LDA (VWN) predicts that SnCoHf (P-62c) has an average DOS within approximately ±0.4 eV of the Fermi level of 0.463 states/eV per atom. GGA-PBEsol gives the neutral Ir vacancy in Al3IrTi (Pm-3m) (cell size N_atoms = 30) an average DOS within approximately ±0.4 eV of the Fermi level of 0.833 states/eV per atom, a spin polarization P close to the Fermi level of 0.96 %, a total spin magnetic moment of the cell of 0.146 μB and a largest local magnetic moment (spin contribution) of 0.037 μB. HSE predicts that Fe at the Pt position in PtV7 (Im-3m) (site fraction 1/4) (remark: doubtful: the average over energy may be far from the value at the Fermi level itself, and can even change the other way) has an average DOS within approximately ±0.4 eV of the Fermi level of 0.790 states/eV per atom. HSE predicts that GaCu3Ti2 (P2/m) has an average DOS within approximately ±0.4 eV of the Fermi level of 0.400 states/eV per atom, a spin polarization P close to the Fermi level of -4.15 % and a largest local magnetic moment (spin contribution) of 1.217 μB. HSE predicts that a neutral Pt-on-Au antisite (site 1 of 2) in YPtAu2 (I-4m2) (36-atom cell) has an average DOS within approximately ±0.4 eV of the Fermi level of 0.256 states/eV per atom. HISS predicts that Sn substituting for In (next to 4 In, 4 Mg and 4 Y) in Mg2YIn3 (C2/m) (1 in 18) has an average DOS within approximately ±0.4 eV of the Fermi level of 0.325 states/eV per atom. r²SCAN gives a neutral Pt-on-Mn antisite in MnPt5 (C2/m) (36-atom cell) an average DOS within approximately ±0.4 eV of the Fermi level of 1.033 states/eV per atom, a spin polarization P close to the Fermi level of 3.61 %, a total spin magnetic moment of the cell of 4.798 μB and a largest local magnetic moment (spin contribution) of 4.177 μB. HSE gives Ir at the Pt position in PtTi3 (Pm-3n) (12.5% Ir-doped) an average DOS within approximately ±0.4 eV of the Fermi level of 0.865 states/eV per atom. HSE predicts that the neutral Ti vacancy in Al9TaTi2 (Fmmm) (cell size N_atoms = 36) has an average DOS within approximately ±0.4 eV of the Fermi level of 0.243 states/eV per atom. MS0 gives the neutral Si vacancy (site 4 of 5) in NiCo2HfSi5 (P3m1) (cell size N_atoms = 36) an average DOS within approximately ±0.4 eV of the Fermi level of 0.330 states/eV per atom. GGA-PBEsol predicts that Zn substituting for Ge in NbGe2 (P3212) (1 in 18) has an average DOS within approximately ±0.4 eV of the Fermi level of 0.340 states/eV per atom. PBEsol+SOC predicts that Sn at the In position in InIr2U2 (P4/mbm) (site fraction 1/6) has an average DOS within approximately ±0.4 eV of the Fermi level of 1.892 states/eV per atom, a total spin magnetic moment of the cell of 5.445 μB, a largest local magnetic moment (spin contribution) of 0.482 μB and a largest orbital moment magnitude on any atom of 0.827 μB.